{"compound": "PtTeSe/WS2 heterobilayer", "method": "r²SCAN+rVV10", "interlayer binding energy per unit area [meV/Å²]": 16.0, "interlayer distance [Å]": 3.40, "interface dipole [eV]": 0.0552}
{"compound": "ZrSSe/MoS2 heterobilayer", "method": "r²SCAN+rVV10", "interlayer binding energy per unit area [meV/Å²]": 15.7, "interlayer distance [Å]": 3.40, "interface dipole [eV]": -0.00465}
{"compound": "BiTeCl on WSSe", "method": "r²SCAN+rVV10", "remark": "unreliable, as it has next to no gap", "interlayer binding energy per unit area [meV/Å²]": 12.5, "interlayer distance [Å]": 3.40, "interface dipole [eV]": 0.0459}
{"compound": "Bi2Te3 on antimonene", "method": "r²SCAN+rVV10", "remark": "unreliable, as it has next to no gap", "interlayer binding energy per unit area [meV/Å²]": 13.4, "interlayer distance [Å]": 3.58, "interface dipole [eV]": 0.0424}
{"compound": "Bi2Te3/GeH heterobilayer", "method": "r²SCAN+rVV10", "interlayer binding energy per unit area [meV/Å²]": 8.46, "interlayer distance [Å]": 2.87, "interface dipole [eV]": 0.00728}